{"compound": "tin substituted for aluminum at the (101)[010] symmetrical tilt grain boundary in theta-CuAl2", "system": "Al substitutional site, 2.4 Å off the boundary plane, 1 solute/0.92 nm²", "method": "DFT (r2SCAN)", "remark": "not checked against measurements; a lower structure of the clean boundary exists", "segregation energy from a substitutional site in bulk CuAl2 (negative if bound) [eV]": -0.01}
{"compound": "Cl substituting for Al at the coincidence interface of Al-terminated θ-CuAl2(001) with Ti(0001)", "system": "substituting on the most compressed Al site, one solute atom per 1.08 nm², matched at 3:15 surface cells, rotated by 15°, Ti strained by 0.1% and -3.6%", "method": "DFT (r2SCAN)", "remark": "not checked against measurements; an idealized interface, with no sites tried inside the Ti; the partner has distorted; the host has moments that may be an artifact; the interface was relaxed in a higher electronic state", "segregation energy from a substitutional site in bulk CuAl2 (negative if bound) [eV]": -0.46}
{"compound": "S substituting for Cu at the coincidence interface of Al-terminated θ-CuAl2(001) with O-terminated α-quartz SiO2(0001)", "system": "substituting at the Cu site of greatest compression, areal density one solute per 1.08 nm², 3:5 cell matching, rotation angle 15°, SiO2 in-plane strains of 3.5% and -0.4%", "method": "DFT (r2SCAN)", "remark": "not checked against measurements; an idealized interface, with no sites tried inside the SiO2; the partner has distorted", "segregation energy from a substitutional site in bulk CuAl2 (negative if bound) [eV]": -0.37}
{"compound": "Cl substituting for Cu at the coincidence interface of Al-terminated θ-CuAl2(001) with two sheets of graphene", "system": "1 solute atom/1.08 nm², supercell matching 3:20 surface cells, rotation θ = 15°, ε(graphene) = 3.5%, -0.4%", "method": "RPBE+D4", "remark": "not checked against measurements; an idealized interface, with no sites tried inside the graphene; the solute relaxes over 1 Å off that site", "segregation energy from a substitutional site in bulk CuAl2 (negative if bound) (most stable site) [eV]": -2.81}
{"compound": "Cu substituting for Al at the metastable form of the coincidence interface of Al-terminated θ-CuAl2(001) with Ta-terminated WC-type TaN(0001)", "system": "1.08 nm² per antisite atom, 3:15 surface unit cells, rotation angle 15°, misfit strains of 0.1% and -3.7% taken up by TaN", "method": "DFT (r2SCAN)", "remark": "not checked against measurements; an idealized interface, with no sites tried inside the TaN; the clean interface may be only metastable", "segregation energy from a substitutional site in bulk CuAl2 (negative if bound) (most stable site) [eV]": -0.24}
{"compound": "Si substituting for Cu at the coincidence interface of Al-terminated θ-CuAl2(001) with TiN(001)", "system": "solute coverage 1 atom per 0.72 nm², 1:4 coincidence cell, 0° rotation, TiN strained 0.3% and 0.3%", "method": "RPBE", "remark": "not checked against measurements; an idealized interface, with no sites tried inside the TiN", "segregation energy from a substitutional site in bulk CuAl2 (negative if bound) (most stable site) [eV]": 0.37}